fluorine interstitial defect in a-Ga-Zn-O, Ga/Zn = 1/5 (site where it relaxes to a fluoride ion in the -1 charge state, d(F–Ga) = 2.00 Å, d(F–Zn) = 2.04, 2.30 Å, E_F = E_C, μ_F = ½E(F2)) was studied in r²SCAN (remark: a learned potential made the glass; not checked against measurements; one site in one model), where its formation energy at charge -1 equals -3.58 eV. CH3O on the (0001) face of ruthenium precovered by N,N′-dimethylacetamidinate at 3.1 per nm² (1.59 nm² cell, Me-amd: N,N'-dimethylacetamidinate) was studied in RPBE//rev-vdW-DF2 (remark: the same calculation in rev-vdW-DF2 missed its lab check on clean surfaces), where its formation energy referenced to gas-phase CH4, H2O and H2 equals 2.58 eV. Within optB88-vdW//rev-vdW-DF2, CH3O/Mo(321) with 1.2 preadsorbed C6H5C2H5 per nm² (1.67 nm² cell, PhEt: ethylbenzene) (remark: the same calculation in rev-vdW-DF2 missed its lab check on clean surfaces) is found to have a formation energy referenced to gas-phase CH4, H2O and H2 of -0.92 eV. Within HISS, near-interface P_Si in SiO2/4H-SiC (polar faces) (1.4 Å into the 4H-SiC from interface 2, the C face, (000-1), of 4H-SiC against SiO2, at a site bonded to 4 C, Fermi level at the VBM of 4H-SiC, against black P and Si) (remark: one site in one model; not checked against measurements) is found to have a formation energy of the defect with charge q = +1 of -1.10 eV and a formation energy of the defect with charge q = -1 of 7.67 eV.